DFT results

According to rVV10, titanium incorporated on the silicon sublattice in orthorhombic CuSiO₃ (copper metasilicate) in Pmma (25% Ti doping) (remark: not the ground state) has a net spin moment of the cell of 4 μB and a largest spin moment on one atom of 0.651 μB. At the r²SCAN+D3(BJ)-ATM level, a neutral zinc-site vacancy (site 1 of 6) in trigonal ZnO (zinc oxide) in P3m1 (supercell size: 36 atoms) (remark: doubtful: the moment doesn't fit the electron count, so bands are partly filled on this k-mesh) shows a net spin moment of the cell of 1.377 μB and a largest spin moment on one atom of 0.335 μB. At the optB86b-vdW+U level, a neutral oxygen-site vacancy (6-fold site) in cubic Mg₆NiO₈ in Fm3̄m (supercell size: 60 atoms) shows a net spin moment of the cell of 1.999 μB and a largest spin moment on one atom of 0.866 μB. According to DFT (LDA), sodium incorporated on the calcium sublattice in titanite-type CaGe₂O₅ in C2/c (1/4 substitution) has a net spin moment of the cell of 0.999 μB and a largest spin moment on one atom of 0.537 μB. At the DFT (r2SCAN) level, cadmium incorporated on the silver sublattice in cubic SrCaAgBi in F4̄3m (1/8 substitution) (remark: doubtful: the moment doesn't fit the electron count, so bands are partly filled on this k-mesh) shows a net spin moment of the cell of 0.604 μB and a largest spin moment on one atom of 0.089 μB. At the DFT (PBEsol) level, bismuth incorporated on the tellurium sublattice (site 6 of 6) in triclinic Cd₅Zn₂STe₆ in P1 (1/12 substitution) (remark: doubtful) shows a net spin moment of the cell of 0.120 μB and a largest spin moment on one atom of 0.023 μB. At the r²SCAN+rVV10 level, a neutral palladium-on-chlorine antisite defect in a sheet of PdCl₂ (palladium(II) chloride) (supercell size: 36 atoms) shows a net spin moment of the cell of 1 μB and a largest spin moment on one atom of 0.346 μB. At the DFT (PBEsol) level, a neutral potassium-site vacancy in monoclinic K₄AgAuP₂ in C2/m (supercell size: 32 atoms) shows a net spin moment of the cell of 0.936 μB and a largest spin moment on one atom of 0.064 μB. According to HSE12s, chlorine incorporated on the oxygen sublattice in corundum-type vanadium sesquioxide (1/24 substitution) has a net spin moment of the cell of 33 μB and a largest spin moment on one atom of 1.773 μB. At the r²SCAN+D4 level, sulfur incorporated on the fluorine sublattice in cubic perovskite cesium strontium fluoride (1/21 substitution) shows a net spin moment of the cell of 1 μB and a largest spin moment on one atom of 0.789 μB. According to DFT (r2SCAN), a neutral K vacancy in K2MgCl2I2 in I4/mmm (35-atom cell) has a net spin moment of the cell of 0.995 μB and a largest spin moment on one atom of 0.115 μB. According to DFT (LDA), sulfur incorporated on the oxygen sublattice in tetragonal ReOCl₄ in I4 (1/5 substitution) (remark: doubtful: the moment doesn't fit the electron count, so bands are partly filled on this k-mesh) has a net spin moment of the cell of 4.806 μB and a largest spin moment on one atom of 0.630 μB.